Calculated properties

As5Ga4In (010) (No. 8), 6.1 Å film; BEEF-vdW; valence band maximum below the vacuum level 5.24 eV